Computed values

crystal & space group & case & functional & remark & formation energy with Fermi level at valence band top (charge -3) [eV] \\
\hline
CaAl$_{4}$S$_{7}$ & Pmn2$_{1}$, No. 31 & Al antisite on the S site, 4b site (0.24, 0.82, 0.35), under growth conditions most favorable to the defect & r2SCAN with HSE06 band edges & further charges may be stable & 13.90 \\